First-principles data

Within r2SCAN+D3(BJ), the point defect Rh_Pt (site 4 of 4) in ordered PtS0.25Se1.75 in P3m1 (1 in 12) is found to have an electronic density of states near the Fermi level (within about 0.4 eV) of 0.154 states/eV per atom.
intermetallic PtPd2Al in Fmmm was studied in DFT-PBEsol, where its electronic density of states near the Fermi level (within about 0.4 eV) equals 0.586 states/eV per atom.
The point defect V_Ti^{0} (site 4 of 4) in intermetallic Ti2CuAl in P3m1 (32-atom cell) was studied in r2SCAN+D3(BJ)-ATM, where its electronic density of states near the Fermi level (within about 0.4 eV) equals 0.796 states/eV per atom.
La9Ga4 in I4/m was studied in r2SCAN+D3(BJ)+SOC, where its electronic density of states near the Fermi level (within about 0.4 eV) equals 0.941 states/eV per atom.
Within SCAN, LiIrGa2 in Fm-3m is found to have an electronic density of states near the Fermi level (within about 0.4 eV) of 0.397 states/eV per atom.
The point defect Zn_Ni in intermetallic CoNi2Sn4 in R-3m (1 in 8) was studied in DFT-PBEsol, where its electronic density of states near the Fermi level (within about 0.4 eV) equals 0.538 states/eV per atom.
The point defect Ge_C in B6 C1 in R-3m (1 in 8) was studied in DFT-HSE06, where its electronic density of states near the Fermi level (within about 0.4 eV) equals 0.095 states/eV per atom.
intermetallic Au3AgSn3 in R-3 was studied in r2SCAN+D3(BJ), where its electronic density of states near the Fermi level (within about 0.4 eV) equals 0.331 states/eV per atom.
The point defect Au_Ag (next to 9 Ag and 3 Cu) in intermetallic Ag2Cu5Al5 in P3m1 (1 in 8) was studied in DFT-PBEsol, where its electronic density of states near the Fermi level (within about 0.4 eV) equals 0.321 states/eV per atom.
Within DFT-PBEsol, copper bismuth selenide (Cu3BiSe4) in I-42m is found to have an electronic density of states near the Fermi level (within about 0.4 eV) of 0.557 states/eV per atom.
Within HSEsol, the point defect P_N (next to 6 Hf) in C1 Hf3 N2 Zr1 in R3m (1 in 8) is found to have an electronic density of states near the Fermi level (within about 0.4 eV) of 0.355 states/eV per atom.
Within DFT-HSE06, the point defect Cu_Ti in titanium sulfide (TiS) in P-6m2 (1 in 18) is found to have an electronic density of states near the Fermi level (within about 0.4 eV) of 0.246 states/eV per atom.
Within DFT-r2SCAN, the point defect V_O^{0} (6-fold site) in barium gallium oxide (Ba3GaO5) in I4/mcm (36-atom cell) is found to have an electronic density of states near the Fermi level (within about 0.4 eV) of 0.692 states/eV per atom.
Si substituting for Al in Ti2AlN in P63/mmc (12.5% Si) was studied in HISS, where its electronic density of states near the Fermi level (within about 0.4 eV) equals 0.317 states/eV per atom.
Cu2 Hg1 Se2 Sn1 Te2 in C2 was studied in DFT-PBEsol, where its electronic density of states near the Fermi level (within about 0.4 eV) equals 0.154 states/eV per atom, its G_Hill equals 19.97 GPa, its E_Hill equals 53.59 GPa and its Poisson's ratio from the Hill-averaged bulk and shear moduli equals 0.342.
Within GAM, the point defect Pb_Nb in cubic Laves phase NbCr2 (1 in 8) is found to have an electronic density of states near the Fermi level (within about 0.4 eV) of 1.026 states/eV per atom.
Within optB86b-vdW, the point defect V_Ti^{0} in ordered Zr0.75Ti0.25As in P3m1 (32-atom cell) is found to have an electronic density of states near the Fermi level (within about 0.4 eV) of 0.449 states/eV per atom.
platinum palladium antimonide (PtPd3Sb) in C2/m was studied in DFT-r2SCAN, where its electronic density of states near the Fermi level (within about 0.4 eV) equals 0.591 states/eV per atom.
Pb substituting for In in Pd4In3 in R-3 (1 in 12) was studied in DFT-r2SCAN, where its electronic density of states near the Fermi level (within about 0.4 eV) equals 0.330 states/eV per atom.
The point defect Na_Ba in cubic perovskite BaMoO3 in Pm-3m (7.14% Na) was studied in r2SCAN+SOC, where its electronic density of states near the Fermi level (within about 0.4 eV) equals 0.393 states/eV per atom.
Within DFT (LDA), intermetallic Fe13CoIr2 in P4/mmm is found to have an electronic density of states near the Fermi level (within about 0.4 eV) of 1.003 states/eV per atom, a spin polarization around the Fermi energy of 1.77 % and a largest single-site spin moment (m_max) of 2.479 μ_B.
Within DFT-HSE06, the point defect Pd_Pt^{0} in intermetallic Mg2PtPd in Cmmm (32-atom cell) is found to have an electronic density of states near the Fermi level (within about 0.4 eV) of 0.203 states/eV per atom.
Within SCAN+rVV10, C2 N3 V1 Zr4 in Imm2 is found to have an electronic density of states near the Fermi level (within about 0.4 eV) of 0.389 states/eV per atom.
Within DFT-PBEsol, a neutral Ir vacancy in Sc4Ir2Pt in R-3m (28-atom cell) is found to have an electronic density of states near the Fermi level (within about 0.4 eV) of 0.558 states/eV per atom.
Within DFT (LDA), La8Rh5Ag in I-4 is found to have an electronic density of states near the Fermi level (within about 0.4 eV) of 0.650 states/eV per atom.
The point defect W_Ta (16-fold site) in intermetallic Ta3Nb3Co7 in R3m (1 in 12) was studied in rev-vdW-DF2, where its electronic density of states near the Fermi level (within about 0.4 eV) equals 1.210 states/eV per atom.
Within DFT-PBEsol, the point defect Sc_Ga in D03 Fe3Ga in Fm-3m (25% Sc) is found to have an electronic density of states near the Fermi level (within about 0.4 eV) of 0.952 states/eV per atom, a spin polarization around the Fermi energy of -27.31 %, a net spin magnetization integrated over the cell of 23.85 μ_B and a largest single-site spin moment (m_max) of 2.450 μ_B.
The point defect Sb_Si in niobium silicide (Nb3Si2) in P4/mbm (1 in 12) was studied in DFT-PBEsol, where its electronic density of states near the Fermi level (within about 0.4 eV) equals 0.612 states/eV per atom.
Within r2SCAN+D3(BJ), scandium sulfide (Sc3S4) in P-1 is found to have an electronic density of states near the Fermi level (within about 0.4 eV) of 0.304 states/eV per atom.
Within DFT-r2SCAN, hafnium tantalum boride (HfTaB4) in P6/mmm is found to have an electronic density of states near the Fermi level (within about 0.4 eV) of 0.222 states/eV per atom.
Within optB88-vdW, the point defect As_Sn in intermetallic LaScNi2Sn2 in P-3m1 (25% As) is found to have an electronic density of states near the Fermi level (within about 0.4 eV) of 0.639 states/eV per atom.
The point defect V_Cd^{0} in Cd2 Mg2 S3 Se1 in Cmmm (32-atom cell) was studied in DFT-PBEsol, where its electronic density of states near the Fermi level (within about 0.4 eV) equals 0.345 states/eV per atom.